First-principles data

- SnGa6Ag12 [R-3]: r2SCAN formation energy 0.0 eV atom⁻¹
- IrK5O6 [C2/m]: r2SCAN formation energy -1.4 eV atom⁻¹
- C14H12N2O8 [P-1]: r2SCAN+rVV10 formation energy -0.5 eV atom⁻¹
- SrNiSb [P-6m2]: r2SCAN+rVV10 formation energy -0.7 eV atom⁻¹
- Al4CaSi2O11 [Cc]: r2SCAN formation energy -3.2 eV atom⁻¹
- ThAg3Br2Cl6 [C2/m]: r2SCAN+rVV10 formation energy -1.3 eV atom⁻¹
- ScAuIn2 [I4/mmm]: r2SCAN formation energy -0.5 eV atom⁻¹
- CaCu2GaS4 [I-42m]: r2SCAN formation energy -1.0 eV atom⁻¹
- In2Y6N [Fm-3m]: r2SCAN formation energy -0.8 eV atom⁻¹
- AgBa3As4 [Immm]: r2SCAN+rVV10 formation energy -1.0 eV atom⁻¹
- TiAu2Te3 [C2/m]: r2SCAN+rVV10 formation energy -0.4 eV atom⁻¹
- VAgBr4 [C2/c]: r2SCAN+U+rVV10 formation energy -0.8 eV atom⁻¹
- Y2Pd5Ga4 [Fmmm]: r2SCAN formation energy -0.8 eV atom⁻¹
- Cu3ZrMg [Cmcm]: r2SCAN formation energy -0.1 eV atom⁻¹
- La2Pd5Ga3 [Ibam]: r2SCAN formation energy -0.8 eV atom⁻¹
- C2H2KN5O2 [P21/c]: r2SCAN+rVV10 formation energy -0.2 eV atom⁻¹
- Pd7MnCa2P3 [I-4m2]: r2SCAN formation energy -0.8 eV atom⁻¹
- Ba2BN2Cl [R-3m]: r2SCAN formation energy -1.7 eV atom⁻¹
- BaSr3Au3 [Cmcm]: r2SCAN formation energy -0.7 eV atom⁻¹
- NaCl-type RbI: r2SCAN+rVV10 formation energy -1.7 eV atom⁻¹ [experiment: formation enthalpy -328.7 kJ/mol, or -1.703 eV/atom (298 K)]
- UCrS4 [P2/m]: r2SCAN+rVV10 formation energy -1.3 eV atom⁻¹
- Ca3Sr7Ba2 [P2/m]: r2SCAN formation energy 0.0 eV atom⁻¹
- Ga3InAg3 [P63/mmc]: r2SCAN formation energy 0.1 eV atom⁻¹
- ZnPtYb [Pnma]: r2SCAN formation energy -1.0 eV atom⁻¹